Computed values

Ni at the Σ3 (112)[1-10] symmetric tilt grain boundary (coherent twin) in bcc Mo, 1.37 solute atoms per nm² by r2SCAN (remark: this method missed its lab check) => segregation energy from its most stable site in bulk Mo (negative if bound) (most stable site) -0.43 eV